First-principles data

Task: estimate the PBEsol+SOC result for hexagonal Ru3UB2 (P6/mmm).
Answer: magnetic moment 0.16 μB/atom

Q: What does HSE06 hybrid DFT give for Mg4RuCu3 (P4/mmm)?
A: The lowest optical phonon at the zone centre (negative if imaginary) is 63.39 cm⁻¹.

Task: estimate the r2SCAN meta-GGA result for rhombohedral Ga2W3Nb3 (R32).
Answer: lattice constant a 7.173 Å, lattice constant c 8.733 Å, density 12.42 g/cm³, mean distance to the nearest neighbour 2.602 Å, shortest distance from W to its first shell of neighbours 2.531 Å and longest distance from W to its first shell of neighbours 3.115 Å

Q: What does DFT-LDA give for CsHg (P-1)?
A: The density of states within about 0.2 eV of the Fermi level is 0.691 states/eV per atom.